Within LAK on r2SCAN geometries, an O atom (bonded to 1 Ga and 3 Zn; 3.75 Å from the defect) at interstitial H (charge -1; as a hydroxyl; nearest metals Ga at 2.4 Å, Ga at 2.4 Å, Zn at 2.6 Å, Zn at 3.1 Å and Zn at 3.1 Å) in a-InGaZnO4 (remark: such values missed their lab check; a learned potential made the glass; metals trap two of the electrons, and in HSE06 such forms are almost never as stable as charge +1; includes a lasting rearrangement of the glass) is found to have an electric quadrupole coupling constant C_Q of the O-17 nucleus of -2.41 MHz.